Simulation summary

With r²SCAN+rVV10, we obtain for a shorted capacitor of tetragonal (P4mm) KNbO3 (001) between SrO-ended SrMoO3(001) electrodes (17 cation planes thick, ending in NbO2, cubic perovskite SrMoO3 strained to fit the film, started as one domain, polarity named as it started, planes counted from the interface that the polarization points away from) (remark: not checked against measurements; the film split into two opposed domains, so its polarization and field are only means) an out-of-plane polar cation-anion offset in cation plane 7 of 0.11 Å, an out-of-plane polar cation-anion offset in cation plane 8 of 0.06 Å, an out-of-plane polar cation-anion offset in cation plane 9 of 0.06 Å, an out-of-plane polar cation-anion offset in cation plane 10 of 0.02 Å, an out-of-plane polar cation-anion offset in cation plane 11 of -0.01 Å and an out-of-plane polar cation-anion offset in cation plane 12 of -0.03 Å.